DFT results

Formula & Space group & Case & Functional & Ionization potential [eV] & experiment \\
\hline
YAG (yttrium aluminium garnet) & Ia-3d & (100)-oriented surface, a half-occupied layer of YAl termination above 2 O, from the bulk band edges & DFT (r2SCAN) & 6.89 & - \\
(101)-oriented double perovskite strontium nickel molybdate surface & I4/m & a half-occupied layer of Ni termination above O, from the bulk band edges & hybrid DFT (HSE06) & 5.56 & - \\
half-Heusler YNiBi & F-43m & (111) surface, ending in Bi over Ni, from the bulk band edges & DFT (r2SCAN) & 4.74 & - \\
zinc carbodiimide (ZnCN2) & I-42d & (310)-oriented surface, Zn termination above N, from the bulk band edges & DFT (r2SCAN) & 6.28 & - \\
LiNbWO6 & P-421m & (001) surface, ending in Li over 2 O, from the bulk band edges & hybrid DFT (HSE06) & 7.58 & - \\
(001)-oriented ordered Sc0.125Al0.875N surface & Cm & ScAlN2 termination above Al2N2, from the bulk band edges & DFT (r2SCAN) & 4.64 & - \\
(010)-oriented triclinic tungstia surface & P-1 & 2 O termination above W2O4, from the bulk band edges & DFT (r2SCAN) & 8.13 & - \\
SrAg2V4O12 & P4/nbm & (111) surface, ending in 2 O (out of 3 O) over half a plane of Ag, 2 O, O (out of 3 O) and 4 V, from the bulk band edges & DFT (r2SCAN) & 6.91 & - \\
In7S10 (indium sulfide) & R32 & (11-20)-oriented surface, 2 S termination above 2 In, from the bulk band edges & r2SCAN+rVV10 & 6.87 & - \\
K3O(NO2) & I4cm & (110)-oriented surface, O termination above K2O2N2, from the bulk band edges & DFT (r2SCAN) & 2.84 & - \\
57R-SiC & R3m & (10-14) surface, ending in Si (out of Si2C) over half a plane of C, Si (out of SiC2), C, half a plane of Si4C4, Si, SiC, C (out of SiC), Si (out of SiC), C, Si3C4 (out of Si4C4) and Si, from the bulk band edges & hybrid DFT (HSE06) & 5.99 & SiC (cubic, F-43m): ionisation energy = 7 eV (photoemission threshold) \\
(101)-oriented Cu2GaBSe4 surface & I-4 & Cu termination above Se, from the bulk band edges & hybrid DFT (HSE06) & 5.51 & - \\
(110)-oriented Ag2CdSiTeS3 surface & Cm & a half-occupied layer of Cd termination above S, from the bulk band edges & hybrid DFT (HSE06) & 5.86 & - \\
MgCdSn2As4 (magnesium cadmium tin arsenide) & I-4 & (001)-oriented surface, a half-occupied layer of As termination above MgSn, from the bulk band edges & r2SCAN+rVV10 & 5.26 & - \\
AgSnVO5 & C2/c & (11-2) surface, ending in O over O and AgVO, from the bulk band edges & DFT (r2SCAN) & 7.47 & - \\
(0001)-oriented Sr2La2CoW2O12 surface & R-3m & Sr termination above 3 O, from the bulk band edges & hybrid DFT (HSE06) & 4.64 & - \\